Calculated properties

1. interstitial H near the interface of orthorhombic HfO2(100) on amorphous Al2O3, 1.5 Å into the orthorhombic HfO2 from interface 1, bonded to 1 Hf + 1 O at charge +1, bonded to 2 Hf at charge -1: HSE06 (remark: one site in one model; a metastable level; the H stays a proton, with its electrons on the stack's own atoms; this method missed its lab check; includes rebonding) vertical level above valence band of orthorhombic HfO2 (charge 0 to -1) 6.06 eV, relaxation energy after the vertical transition (charge 0 to -1) 3.45 eV, vertical level above valence band of orthorhombic HfO2 (charge -1 to 0) 0.68 eV, relaxation energy after the vertical transition (charge -1 to 0) 1.92 eV, mass-weighted displacement ΔQ between the charge states (0/-1) 10.1 amu^½ Å